rev-vdW-DF2//r2SCAN+rVV10 run on N2 adsorbed on a free sheet of graphene, coverage 0.77 per nm², intact finished: adsorption energy (negative if bound) = -0.11 eV
ωB97M-V//ωB97X-D3(BJ) run on gas-phase dissociative ionization e⁻ + CH3CO → CH2=C=O + H⁺ + 2 e⁻, parent molecule: acetyl radical (remark: not checked against measurements) finished: thermochemical threshold energy at 0 K = 15.21 eV
r2SCAN+rVV10 on rescaled r2SCAN geometries run on Al1 Os1 (space group Pm-3m), N trapped at a vacancy of Al, N coordinated by 2 Al and 3 Os, one Os displaced from its lattice site onto the Al sublattice (remark: not checked against measurements; the lone vacancy reconstructs, with one Os atom moved from its own site to a site of Al) finished: binding energy of interstitial N to the vacancy (positive if they attract, without zero-point energy) = 0.78 eV, binding energy of interstitial N to the vacancy (positive if they attract, with zero-point energy from r2SCAN) = 0.78 eV
PBE0-D3(BJ) run on gas-phase reaction SiH2(NHtBu)2 + H2O → SiH2(NHtBu)(OH) + tBuNH2 (remark: not checked against measurements) finished: reaction enthalpy at 298 K = -37.5 kJ/mol, reaction entropy at 298 K and 1 bar = 34 J/(mol K)
optB88-vdW//rev-vdW-DF2 run on CH2C(CH)NCH adsorbed on Si-terminated CoSi2(111) (remark: the same calculation in rev-vdW-DF2 missed its lab check) finished: formation energy (against CH4(g), NH3(g) and H2(g)) = 5.13 eV
r2SCAN meta-GGA run on zinc monosulfide (space group F-43m), I on S's site at the intrinsic stacking fault on (111), charge state +1 finished: Bader charge of I (on the site nearest the fault plane) = -0.43 e, distance from I to its nearest atom (on the site nearest the fault plane) = 2.731 Å, Bader charge of I (far from the fault) = -0.43 e, distance from I to its nearest atom (far from the fault) = 2.725 Å
r2SCAN with semicore states run on a-InGaZnO (In:Ga:Zn = 2:1:2), O atom (bonded to 4 In at 2.08 to 2.46 Å), undefected host, quenched structure no. 1 (remark: such values missed their lab check; a learned potential made the glass) finished: quadrupole coupling C_Q of ¹⁷O = -3.30 MHz
LAK on r2SCAN geometries run on a-InGaZnO (In:Ga:Zn = 2:1:1), Zn atom (bonded to 4 O; 3.49 Å from the defect) at an O vacancy holding one H (charge +1; as H on metal; the missing O was bonded to 2 In and 2 Zn; nearest metals Zn at 1.8 Å, Zn at 2.0 Å, In at 2.3 Å, In at 2.6 Å and Ga at 3.4 Å) (remark: such values missed their lab check; a learned potential made the glass) finished: quadrupole coupling C_Q of ⁶⁷Zn = 12.6 MHz
transition-state theory on r2SCAN+rVV10 run on pristine C54-TiSi2(001), aniline adsorbed, slab cell with a surface area of 1.57 nm² (remark: not checked against measurements; includes a rearrangement of the surface; the slab has a lower form) finished: Arrhenius activation energy of molecular desorption (250 °C) = 1.64 eV, log10 of the prefactor of molecular desorption in s⁻¹ (250 °C) = 17.8, log10 of the rate constant of molecular desorption in s⁻¹ (150 °C) = -1.8, log10 of the rate constant of molecular desorption in s⁻¹ (250 °C) = 2.0, log10 of the rate constant of molecular desorption in s⁻¹ (350 °C) = 4.5, log10 of the rate constant of molecular desorption in s⁻¹ (450 °C) = 6.3
r2SCAN meta-GGA run on C at the asymmetric 70° grain boundary (10 -6 -4 1)/(8 -6 -2 -9) in hcp Ru, lowest arrangement found, 3.97 solute atoms per nm² (remark: not checked against measurements; the solute changed the boundary's structure) finished: segregation energy from its most stable site in bulk Ru (negative if bound) (mean per solute atom) = -1.55 eV
r2SCAN+rVV10 run on atomic N adsorbed on fluorinated monoclinic HfO2(-111), with 18.3 F per nm², coverage of 0.76 nm⁻² (remark: not checked against measurements; the surface is metastable, as it has a lower form; a bond of the surface opens) finished: adsorption energy (negative if bound) = -0.61 eV, adsorption energy (against half a free N2 molecule) = 4.18 eV
r2SCAN ΔSCF run on a-InGaZnO (In:Ga:Zn = 4:2:3), O atom (neighbours In at 2.16 Å (which has 5 O), In at 2.17 Å (6 O), In at 2.20 Å (6 O), In at 2.26 Å (6 O)), undefected host, quenched structure no. 2 (remark: not checked against measurements; a learned potential made the glass) finished: core-level O 1s binding-energy shift (relative to its element's mean in the defect-free film) = -0.58 eV